HISS predicts that Sr on Ga's site in beta-Ga2O3 in C2/m (on the Ga site with 6 O neighbours at a mean 2.00 Å, net spin 1 μB at charge 0 and 0 μB at charge -1) (remark: the same atoms are lower as another defect; the host also self-traps holes; such values missed their lab check) has a vertical emission energy for radiative capture of a hole by the defect in charge state -1 of 0.19 eV and a vertical hole photoionization energy of the defect in charge state 0 of 2.91 eV.
DD-r2SCAN gives Y on Zr's site next to interstitial H in HfZrO4 in Pc (net spin 1 μB at charge -1 and 0 μB at charge -2, in a metastable form at charge -1) (remark: one charge is never the lowest (negative U); such values missed their lab check) a vertical optical emission energy, conduction band to defect, charge -1 before capture of 0.97 eV and an E_opt (vertical), electron photoionization to the conduction band from charge -2 of 5.39 eV.
r²SCAN gives substitutional carbon on the oxygen site in monoclinic zirconium dioxide in P2_1/c (O site, CN = 3 (Zr), d_avg = 2.09 Å, M = 2 μB (q = +2), 1 μB (q = +1), metastable at q = +1) (remark: one charge is never the lowest (negative U); the spin is unsure; such energies were too low in their lab check) a vertical optical emission energy, conduction band to defect, charge +2 before capture of 0.92 eV and an E_opt (vertical), electron photoionization to the conduction band from charge +1 of 2.86 eV.
DD-r2SCAN gives an oxygen monovacancy in cubic scandia (overall spin moment 0 μB when the defect charge is +2, 1 μB when it is +1) (remark: such values missed their lab check) a vertical optical emission energy, conduction band to defect, charge +2 before capture of 1.64 eV, an E_opt (vertical), electron photoionization to the conduction band from charge +1 of 3.98 eV, a vertical emission energy for radiative capture of a hole by the defect in charge state +1 of 2.73 eV and a vertical hole photoionization energy of the defect in charge state +2 of 5.07 eV.
HSE06 predicts that substitutional iron on the tin site in rutile tin dioxide in P4_2/mnm (overall spin moment 4 μB when the defect charge is 0, 5 μB when it is -1) (remark: such energies were too low in their lab check) has a vertical optical emission energy, conduction band to defect, charge 0 before capture of 0.88 eV, an E_opt (vertical), electron photoionization to the conduction band from charge -1 of 2.76 eV, a vertical emission energy for radiative capture of a hole by the defect in charge state -1 of 0.10 eV and a vertical hole photoionization energy of the defect in charge state 0 of 1.98 eV.
HISS gives N on O's site in ZrSiO4 in I41/amd (net spin 0 μB at charge +5 and 1 μB at charge +4, in a metastable form at charge +4) (remark: it has rearranged away from the named sites; the same atoms are lower as another defect; an unsure charge correction; such values missed their lab check) a vertical optical emission energy, conduction band to defect, charge +5 before capture of 4.17 eV and a vertical hole photoionization energy of the defect in charge state +5 of 3.24 eV.
HISS gives N on O's site next to Ta on Hf's site in monoclinic HfO2 in P21/c (on the O site with 4 Hf neighbours at a mean 2.20 Å, net spin 1 μB at charge +1 and 0 μB at charge 0, in a metastable form at charge +1) (remark: one charge is never the lowest (negative U); such values missed their lab check) a vertical optical emission energy, conduction band to defect, charge +1 before capture of 3.33 eV and an E_opt (vertical), electron photoionization to the conduction band from charge 0 of 6.07 eV.
DD-r2SCAN gives substitutional osmium on the indium site in bixbyite indium(III) oxide (In site, CN = 6 (O), d_avg = 2.18 Å, M = 3 μB (q = +2), 2 μB (q = +1)) (remark: the host also self-traps holes; such values missed their lab check) a vertical emission energy for radiative capture of a hole by the defect in charge state +1 of 1.78 eV and a vertical hole photoionization energy of the defect in charge state +2 of 3.37 eV.
HSE06 predicts that a boron antisite on the nitrogen site in hexagonal boron nitride (overall spin moment 0 μB when the defect charge is 0, 1 μB when it is -1) (remark: such energies were too low in their lab check) has a vertical optical emission energy, conduction band to defect, charge 0 before capture of 1.81 eV, an E_opt (vertical), electron photoionization to the conduction band from charge -1 of 2.58 eV, a vertical emission energy for radiative capture of a hole by the defect in charge state -1 of 2.97 eV and a vertical hole photoionization energy of the defect in charge state 0 of 3.74 eV.
r²SCAN predicts that C on S's site in 2H-MoS2 in P63/mmc (net spin 0 μB at charge 0 and 1 μB at charge -1) (remark: such energies were too low in their lab check) has a vertical optical emission energy, conduction band to defect, charge 0 before capture of 0.51 eV, an E_opt (vertical), electron photoionization to the conduction band from charge -1 of 0.69 eV, a vertical emission energy for radiative capture of a hole by the defect in charge state -1 of 0.30 eV and a vertical hole photoionization energy of the defect in charge state 0 of 0.48 eV.
DD-r2SCAN predicts that a titanium monovacancy in anatase titanium dioxide in I4_1/amd (net magnetization 2 μB (q = 0), 1 μB (q = -1), metastable geometry for q = 0) (remark: one charge is never the lowest (negative U); such values missed their lab check) has a vertical optical emission energy, conduction band to defect, charge 0 before capture of 0.56 eV.
HISS gives the vacancy–magnesium complex (V_{Si}–Mg_{Si}) in 4H-silicon carbide (Si_h–Si_k site pair, M(q = -2) = 2 μ_B, M(q = -3) = 3 μ_B) (remark: the same atoms are lower as another defect; the spin is unsure; may be a broken-symmetry spin state; the pair isn't bound at some charges; such values missed their lab check) a vertical optical emission energy, conduction band to defect, charge -2 before capture of 0.81 eV, an E_opt (vertical), electron photoionization to the conduction band from charge -3 of 1.39 eV, a vertical emission energy for radiative capture of a hole by the defect in charge state -3 of 2.29 eV and a vertical hole photoionization energy of the defect in charge state -2 of 2.87 eV.
HISS predicts that substitutional osmium on the gallium site in gallium arsenide (overall spin moment 0 μB when the defect charge is +1, 1 μB when it is 0) (remark: such values missed their lab check) has a vertical optical emission energy, conduction band to defect, charge +1 before capture of 0.72 eV, an E_opt (vertical), electron photoionization to the conduction band from charge 0 of 1.08 eV, a vertical emission energy for radiative capture of a hole by the defect in charge state 0 of 0.64 eV and a vertical hole photoionization energy of the defect in charge state +1 of 1.00 eV.
HSE06 gives Re on In's site in zinc-blende InP in F-43m (net spin 1 μB at charge +1 and 0 μB at charge 0) (remark: such energies were too low in their lab check) a vertical optical emission energy, conduction band to defect, charge +1 before capture of 0.69 eV, an E_opt (vertical), electron photoionization to the conduction band from charge 0 of 0.89 eV, a vertical emission energy for radiative capture of a hole by the defect in charge state 0 of 0.46 eV and a vertical hole photoionization energy of the defect in charge state +1 of 0.66 eV.
HSE06 gives a substitutional cadmium atom in silicon (overall spin moment 2 μB when the defect charge is 0, 1 μB when it is -1) (remark: the spin is unsure; such energies were too low in their lab check) a vertical optical emission energy, conduction band to defect, charge 0 before capture of 0.53 eV, an E_opt (vertical), electron photoionization to the conduction band from charge -1 of 0.77 eV, a vertical emission energy for radiative capture of a hole by the defect in charge state -1 of 0.36 eV and a vertical hole photoionization energy of the defect in charge state 0 of 0.61 eV.
HSE06 predicts that substitutional silicon on the yttrium site in cubic yttria (Y site, CN = 6 (O), d_avg = 2.28 Å, M = 1 μB (q = 0), 0 μB (q = -1), metastable at q = -1) (remark: one charge is never the lowest (negative U); a lower electronic state was found; the host also self-traps holes; such energies were too low in their lab check) has a vertical emission energy for radiative capture of a hole by the defect in charge state -1 of 4.66 eV.
DD-r2SCAN gives substitutional silver on the magnesium site in magnesium oxide (overall spin moment 1 μB when the defect charge is 0, 0 μB when it is -1) (remark: such values missed their lab check) a vertical optical emission energy, conduction band to defect, charge 0 before capture of 3.53 eV, an E_opt (vertical), electron photoionization to the conduction band from charge -1 of 6.31 eV, a vertical emission energy for radiative capture of a hole by the defect in charge state -1 of 2.31 eV and a vertical hole photoionization energy of the defect in charge state 0 of 5.10 eV.
DD-r2SCAN gives substitutional carbon on the oxygen site in hexagonal lanthana (net magnetization 1 μB (q = +1), 2 μB (q = 0), metastable geometry for q = +1) (remark: one charge is never the lowest (negative U); a lower electronic state was found; such values missed their lab check) a vertical optical emission energy, conduction band to defect, charge +1 before capture of 2.93 eV and an E_opt (vertical), electron photoionization to the conduction band from charge 0 of 4.51 eV.
r²SCAN predicts that a boron interstitial defect in carbon in Fd-3m (overall spin moment 1 μB when the defect charge is 0, 0 μB when it is -1) (remark: the same atoms are lower as another defect; may be a broken-symmetry spin state; it has rearranged away from the named sites; such energies were too low in their lab check) has a vertical optical emission energy, conduction band to defect, charge 0 before capture of 1.46 eV, an E_opt (vertical), electron photoionization to the conduction band from charge -1 of 2.21 eV, a vertical emission energy for radiative capture of a hole by the defect in charge state -1 of 2.15 eV and a vertical hole photoionization energy of the defect in charge state 0 of 2.90 eV.
r²SCAN predicts that Al on Ga's site next to a vacancy of Zn in InGaZnO4 in P2/m (with its cations ordered, net spin 0 μB at charge 0 and 1 μB at charge -1, in a metastable form at charge 0) (remark: one charge is never the lowest (negative U); may be a broken-symmetry spin state; such energies were too low in their lab check) has a vertical optical emission energy, conduction band to defect, charge 0 before capture of 1.36 eV and a vertical hole photoionization energy of the defect in charge state 0 of 0.43 eV.
r²SCAN gives substitutional chromium on the silicon site in sinoite (disilicon dinitride oxide) (overall spin moment 2 μB when the defect charge is 0, 3 μB when it is -1) (remark: such energies were too low in their lab check) a vertical optical emission energy, conduction band to defect, charge 0 before capture of 1.57 eV, an E_opt (vertical), electron photoionization to the conduction band from charge -1 of 3.70 eV, a vertical emission energy for radiative capture of a hole by the defect in charge state -1 of 1.93 eV and a vertical hole photoionization energy of the defect in charge state 0 of 4.06 eV.
HISS predicts that substitutional gold on the germanium site in rutile germania in P4_2/mnm (net magnetization 0 μB (q = +1), 1 μB (q = 0), metastable geometry for q = 0) (remark: such values missed their lab check) has a vertical optical emission energy, conduction band to defect, charge +1 before capture of 1.30 eV, an E_opt (vertical), electron photoionization to the conduction band from charge 0 of 3.82 eV, a vertical emission energy for radiative capture of a hole by the defect in charge state 0 of 1.22 eV and a vertical hole photoionization energy of the defect in charge state +1 of 3.74 eV.
DD-r2SCAN gives substitutional boron on the beryllium site in bromellite (beryllium oxide) (net magnetization 0 μB (q = -3), 1 μB (q = -4), metastable geometry for q = -3) (remark: the same atoms are lower as another defect; an unsure charge correction; such values missed their lab check) a vertical optical emission energy, conduction band to defect, charge -3 before capture of 0.24 eV, an E_opt (vertical), electron photoionization to the conduction band from charge -4 of 3.89 eV, a vertical emission energy for radiative capture of a hole by the defect in charge state -4 of 7.82 eV and a vertical hole photoionization energy of the defect in charge state -3 of 11.48 eV.
DD-r2SCAN predicts that In on Ga's site next to interstitial H in wurtzite GaN in P63mc (net spin 1 μB at charge 0 and 0 μB at charge -1, in a metastable form at charge 0) (remark: one charge is never the lowest (negative U); the pair isn't bound at some charges; such values missed their lab check) has a vertical optical emission energy, conduction band to defect, charge 0 before capture of 0.52 eV, an E_opt (vertical), electron photoionization to the conduction band from charge -1 of 2.35 eV, a vertical emission energy for radiative capture of a hole by the defect in charge state -1 of 1.34 eV and a vertical hole photoionization energy of the defect in charge state 0 of 3.17 eV.
DD-r2SCAN gives substitutional iron on the aluminum site in rhombohedral perovskite LAO (overall spin moment 3 μB when the defect charge is +2, 2 μB when it is +1) (remark: the spin is unsure; a lower electronic state was found; such values missed their lab check) a vertical optical emission energy, conduction band to defect, charge +2 before capture of 4.19 eV, an E_opt (vertical), electron photoionization to the conduction band from charge +1 of 5.69 eV, a vertical emission energy for radiative capture of a hole by the defect in charge state +1 of 0.56 eV and a vertical hole photoionization energy of the defect in charge state +2 of 2.05 eV.
HSE06 gives Sn on Zn's site in zinc-blende ZnSe in F-43m (net spin 1 μB at charge +1 and 0 μB at charge 0) (remark: such energies were too low in their lab check) a vertical optical emission energy, conduction band to defect, charge +1 before capture of 0.50 eV, an E_opt (vertical), electron photoionization to the conduction band from charge 0 of 1.33 eV, a vertical emission energy for radiative capture of a hole by the defect in charge state 0 of 1.09 eV and a vertical hole photoionization energy of the defect in charge state +1 of 1.92 eV.
HSE06 predicts that Mg on Si's site next to interstitial Li in α-quartz SiO2 in P3221 (net spin 2 μB at charge +1 and 1 μB at charge 0) (remark: the spin is unsure; such energies were too low in their lab check) has a vertical optical emission energy, conduction band to defect, charge +1 before capture of 5.55 eV, an E_opt (vertical), electron photoionization to the conduction band from charge 0 of 7.80 eV and a vertical hole photoionization energy of the defect in charge state +1 of 2.27 eV.
r²SCAN predicts that substitutional carbon on the oxygen site in α-aluminum oxide (overall spin moment 0 μB when the defect charge is +4, 1 μB when it is +3) (remark: it has rearranged away from the named sites; the same atoms are lower as another defect; an unsure charge correction; such energies were too low in their lab check) has a vertical optical emission energy, conduction band to defect, charge +4 before capture of 4.75 eV and a vertical hole photoionization energy of the defect in charge state +4 of 2.41 eV.